First-principles data

With ωB97M-V/C-PCM//B3LYP-D4, we obtain for aqueous Si-Br bond breaking on post-halogen-etch Si (Si(SiH3)3-Br cluster) with NH3 as the attacking species (plus 3 explicit H2O, etchant conc. 1 M, proceeding associatively) (remark: this method missed its lab check; no saddle was found, so a constrained structure stands in for it) a Gibbs free energy of TS2 (Si–Br bond cleavage) relative to the separated reactants at 25 °C of 18.2 kJ mol⁻¹.

Calculations on the gas-phase reaction In(NEt2) → In(NHEt) + C2H4 with CCSD(T)//PBE0-D3(BJ) (remark: not checked against measurements) yield a reaction enthalpy ΔH_r at T = 298 K of 79.3 kJ mol⁻¹.

With PBE0-D3(BJ)//ωB97X-D3(BJ), we obtain for the reaction GeF(OH)3(g) + e⁻ → GeF(OH)2⁺(g) + OH⁻(g) + e⁻ (remark: not checked against measurements) a 0 K thermochemical limit for the reaction of 11.13 eV.

With PBEsol at r2SCAN's lattice, we obtain for C on O's site next to interstitial H in monoclinic HfO2 (space group P21/c) (charge +1, at a 3-fold site of O, C1 symmetry, local vibrational mode: the highest of 3, mainly a stretch of C-H) a vibrational frequency in the harmonic approximation of 3012 cm^-1.

With HSE06-D3(BJ)//r2SCAN+rVV10 with a CCSD(T) cluster correction, we obtain for the etch step (*O)(*Si)(*SiF)SiF + HF(g) → (*O)(*Si)SiF2 + *SiHF (HF breaking the Si-Si dimer bond; O inserted in one of its back bonds) on F-terminated Si(100)-(2×1) (one F per dimer atom) (in-plane cell area of 1.18 nm²) (remark: not checked against measurements) an E_ads of the reactant (negative if bound) of -0.28 eV and a ΔE (separated reactants → product) of -1.99 eV.

With HSE06 (relaxed in HSE06), we obtain for a water interstitial (H2O or 2 OH) in amorphous In-Ga-Zn oxide of atomic ratio In:Ga:Zn = 5:1:3 (at a site beside a void where it rests at charge 0 as two hydroxyls, with O bonded to Zn at 2.03 Å, In at 2.22 Å, In at 2.31 Å, and O bonded to In at 2.13 Å, In at 2.16 Å, In at 2.43 Å, Fermi level at the conduction band minimum, against water vapour) (remark: a learned potential made the glass; not checked against measurements, and a related check on crystals missed; without dispersion; one site in one model) a formation energy at charge 0 of -1.27 eV.

With ωB97X-D3(BJ), we obtain for gaseous Pt(CO)3(NH3)⁻ (doublet, in loosely held pieces, anion of: amminetricarbonylplatinum) a Hirshfeld charge of the platinum atom of -0.02 e and a spin population (Hirshfeld) of the platinum atom of 0.18.

Calculations on a substitutional chlorine impurity (Cl_O) in amorphous In-Ga-Zn-O of composition In:Ga:Zn = 2:3:1 (O position with first-shell Ga at 1.94, 2.06 Å and In at 2.23, 2.37 Å in the undefected host, E_F at the CB minimum, (1/2)Cl2 and (1/2)O2 as energy references) with DD-PBE0 (remark: a learned potential made the glass; not checked against measurements; one site in one model) yield a formation energy at charge +1 of 2.54 eV.